DFT results

SevenNet-0+D3(BJ) (machine-learned potential) gives SrRhO6Cl [P312] a volume per atom of 13.4 Å³ per atom. TASK predicts that trigonal barium zirconium titanium oxide (Ba$_3$ZrTi$_2$O$_9$) [P$\bar{3}$m1] has a computed E$_g$ (direct) of 3.159 eV. PET-MAD-S 1.6 (machine-learned potential) predicts that monoclinic intermetallic Au$_7$Al$_3$ [C2/m] has a lowest zone-center optical phonon frequency (negative if imaginary) of 21.95 cm⁻¹. LDA gives C14H12N2O4 [P-1] (remark: doubtful) an effective mass of electrons of 2.99 m₀. PBEsol+DMFT predicts that triclinic CoIrSb$_2$O$_8$ [P$\bar{1}$] (ε$_{biax}$ = -0.75% in the (010) plane) has a largest screened d-shell local moment in the paramagnetic phase of 0.161 Bohr magnetons, a max. instantaneous d moment of 1.250 Bohr magnetons and a quasiparticle mass enhancement of 1.076. HSE06 predicts that tetragonal Ti$_2$MnIr$_2$NiAl$_2$ [P$\bar{4}$m2] has a density of states N(E) averaged over approximately E$_F$ ± 0.2 eV of 0.257 states/eV per atom. HSE06 predicts that ZnIn4P4Se [R3m] (+2.4% biaxial strain in the (0001) plane) has an E$_{strain}$ of 12.57 meV/atom and an average in-plane stress (tensile positive) of 3.220 GPa. r²SCAN predicts that rhombohedral calcium lanthanum rhodium oxide (CaLa$_2$RhO$_6$) [R$\bar{3}$] (ε$_{biax}$ = -1.5% in the (0001) plane) has a unit-cell parameter a of 5.806 Å, a c-axis length of 13.76 Å, a density ρ of 6.406 g/cc, an average nearest-neighbor distance of 2.084 Å, a shortest bond length from Rh to its first coordination sphere of 1.984 Å and a maximum first-shell Rh–neighbour separation r$_{max}$ of 1.984 Å.